Computed values

[RPBE//rev-vdW-DF2] dissociation of adsorbed MoOCl4 into adsorbed MoCl4 and O on Cl-precovered Mo(110) (8.0 Cl atoms per nm²), cell cross-section 1.12 nm^2 (remark: the layer rearranges into a higher form than its reference, and a lower one may exist; an adsorbed state may be short-lived; the reactant is unbound in this method, so this means little): energy barrier for the surface reaction from the adsorbed initial state = 0.05 eV